Calculated properties

| compound | case | functional | remark | result |
|---|---|---|---|---|
| InGaZnO4 in the amorphous state | O atom (bonded to 1 In and 2 Ga; to 1 In, 2 Ga and 1 Zn without the defect; 2.83 Å from the defect) at an O vacancy (charge 0; the missing O was bonded to 1 In, 1 Ga and 1 Zn; nearest metals Zn at 1.6 Å, Ga at 1.9 Å, In at 1.9 Å, Ga at 2.6 Å and Ga at 3.0 Å) | HSE06 on r2SCAN geometries | such values missed their lab check; a learned potential made the glass | electric quadrupole coupling constant C_Q of the O-17 nucleus 4.63 MHz |
| gas-phase dissociation AlCl2(OEt) → AlCl2 + OEt | - | PBE0-D3(BJ)//ωB97X-D3(BJ) | not checked against measurements; a structure keeps a stray imaginary mode | bond strength (BDE, 0 K) 4.52 eV |
| gas-phase dissociation WO(NMe2)2 → WO(NMe2) + NMe2 | - | ωB97M-V//ωB97X-D3(BJ) | not checked against measurements | bond strength (BDE, 0 K) 4.20 eV |
| CH2-bridged OSG (SiCOH) with CH2 at 25% of the bridging sites (modeled as Si32C16O48H32) | one HF molecule, at one cell's bottleneck, in a ring of 9 Si, 3 C and 6 O atoms, centred 1.52 Å from the nearest atom of the undisturbed glass, closest contact F to H 2.17 Å | transition-state theory on r2SCAN+rVV10 | not checked against measurements; the glass is a bond-switching model; may hold only below about 10^2 Pa; uncertain by an order of magnitude or more; a real film may be far more permeable | common logarithm of that cell's permeation coefficient in mol/(m s Pa) for a dilute gas at 25 °C -11.7 |
| hydroxylated monoclinic HfO2(-111), with 2.3 terminal OH and 2.3 bridging OH per nm² | surface O atom (bonded to 2 H and Hf; 0.2 Å above the adsorbate-free surface's top heavy atom) beside intact adsorbed HfI4, coverage 0.76 per nm² | r2SCAN+rVV10 | at best metastable, as a reacted form is lower; a bond of the surface opens | length of the O–H bond 0.97 Å; length of the O–Hf bond 2.26 Å |
| gaseous Zn(NCO)⁻ | singlet, anion of: (isocyanato)zinc | ωB97X-D3(BJ) | - | r(Zn-N) 2.167 Å |
| amorphous phase of In-Ga-Zn-O with 3:1:1 cation stoichiometry | O vacancy (charge +1; the missing O was bonded to 2 In, 1 Ga and 1 Zn; nearest metals Ga at 1.9 Å, In at 2.4 Å, In at 2.5 Å, Zn at 2.5 Å and In at 3.6 Å) | HSE06 | not checked against measurements; a learned potential made the glass; it may ionize in a larger cell | energy measured from the midpoint of the two neighbouring charge states' energies (never thermodynamically stable if positive) 0.46 eV |
| decomposition step of surface-bound cyclic CH(CH2CH3)CH2CH2CH2CH2 to cyclic C(CH2CH3)CH2CH2CH2CH2 plus adsorbed H on Al/Co-terminated CoAl(110) | - | rev-vdW-DF2 | - | length of the breaking C-H bond in the transition state 1.67 Å; TS imaginary mode frequency with a frozen slab (absolute value) 921 cm^-1; net atomic Bader charges summed over the adsorbate in the transition state -0.31 e; ΔE_ZPE‡ for the forward reaction -0.17 eV |
| extra H atom at an interstitial site near the amorphous Al2O3/amorphous InGa3Zn2O8 interface | 1.4 Å into the amorphous InGa3Zn2O8 from interface 2, bonded to 1 O at charge +1, bonded to 2 Ga at charge -1 | TASK | one site in one model; shallow levels aren't counted | charge state stable throughout the band gap of amorphous InGa3Zn2O8 1 e |
| pristine GaN(10-10) | surface Ga atom (bonded to 3 N, and to In of the adsorbate; 0.1 Å above the adsorbate-free surface's top heavy atom) beside reacted InMe3 (split into CH3In (on Ga and N), CH3 (on N) and CH3 (on Ga)), coverage 1.01 per nm² | HSE06 ΔSCF on r2SCAN+rVV10 geometries | its lab check passed, but had no case like this; its calibration, in a metal, may not carry over; other products may be lower | Ga 2p3/2 binding energy (referenced to the vacuum level of the adsorbate-free surface, calibrated to one measured line) 1121.77 eV |
| the gas-phase reaction SiF3Cl → SiF2Cl + F | - | PBE0-D3(BJ) | - | bond dissociation enthalpy (BDE) at 298 K 642.5 kJ mol⁻¹; reaction entropy ΔSr (298 K, 1 bar) 156 J/(mol K) |
| SrTiO3 (perovskite) | (001) film at -2% biaxial strain, space group I4cm | r2SCAN+rVV10 | not checked against measurements | relative contribution of O orbitals to the VB edge 0.97; Ti-projected weight of the conduction band edge 0.95 |